Formula  Space group  Theory  Remark  Result
Rb2KPdCl4F2  C2/m  LDA  -  electronic DOS in a window of about ±0.4 eV centered on the Fermi energy 0.319 states/eV per atom
ZnCd3S4  Pm-3m  PBEsol  doubtful  electronic DOS in a window of about ±0.4 eV centered on the Fermi energy 0.233 states/eV per atom
Hf2PTe2  C2/m  rVV10  -  electronic DOS in a window of about ±0.4 eV centered on the Fermi energy 0.341 states/eV per atom
Pt2GeSi  Pmn21  r2SCAN  -  electronic DOS in a window of about ±0.4 eV centered on the Fermi energy 0.244 states/eV per atom
Mn2PtNi9  P-3m1  LDA (VWN)  -  electronic DOS in a window of about ±0.4 eV centered on the Fermi energy 1.414 states/eV per atom; spin polarization around the Fermi energy -11.52 %; maximum local spin moment 3.155 μB
beta-divanadium nitride  P-31m  r2SCAN  -  electronic DOS in a window of about ±0.4 eV centered on the Fermi energy 0.576 states/eV per atom; highest zone-center phonon frequency of the computed cell 672.3 cm⁻¹
BaGd2O3  C2/m  PBEsol+U  -  electronic DOS in a window of about ±0.4 eV centered on the Fermi energy 0.350 states/eV per atom; maximum local spin moment 6.913 μB
Ru4TiO8  C2/m  r2SCAN  -  electronic DOS in a window of about ±0.4 eV centered on the Fermi energy 0.509 states/eV per atom
In3Al3N5As  P3m1  BEEF-vdW  -  electronic DOS in a window of about ±0.4 eV centered on the Fermi energy 0.149 states/eV per atom
Sc2NiIr  Cmmm  r2SCAN  -  electronic DOS in a window of about ±0.4 eV centered on the Fermi energy 0.496 states/eV per atom; highest zone-center phonon frequency of the computed cell 288.4 cm⁻¹
Pt3NbSe2Te6  P3m1  r2SCAN+rVV10+SOC  -  electronic DOS in a window of about ±0.4 eV centered on the Fermi energy 0.542 states/eV per atom
Nb3SnS8  P-3m1  LDA (VWN)  -  electronic DOS in a window of about ±0.4 eV centered on the Fermi energy 0.457 states/eV per atom
Ni4Se3O  I-42m  r2SCAN+rVV10  -  electronic DOS in a window of about ±0.4 eV centered on the Fermi energy 0.797 states/eV per atom
V4Fe3W  Im-3m  SCAN  doubtful  electronic DOS in a window of about ±0.4 eV centered on the Fermi energy 0.704 states/eV per atom; spin polarization around the Fermi energy 17.10 %; maximum local spin moment 2.480 μB
WSi5C6  P3m1  r2SCAN+D3(BJ)-ATM  -  electronic DOS in a window of about ±0.4 eV centered on the Fermi energy 0.163 states/eV per atom
Fe3GaSi2  P6/mmm  r2SCAN+SOC  -  electronic DOS in a window of about ±0.4 eV centered on the Fermi energy 0.356 states/eV per atom; maximum local spin moment 1.998 μB; maximum absolute local orbital moment 0.044 μB